r2SCAN predicts that Sr₂V₂O₇ in C2/m, no. 12 has a lowest zone-center optical phonon frequency (negative if imaginary) of 64.02 cm-1, a direction-averaged lattice contribution to the thermal conductivity at room temperature of 2.151 W/m-K and a directionally averaged lattice thermal conductivity at room temperature without isotope scattering of 2.153 W/m-K.
r2SCAN predicts that ordered Sc₀.₆Al₀.₄N in R-3m, no. 166 has a mass per unit volume of 4.244 g/cm3, a ⟨dNN⟩ of 2.143 Å, an a of 3.067 Å, a lattice constant c of 37.30 Å and an average distance from the Al site to its 6 nearest neighbors of 2.100 Å.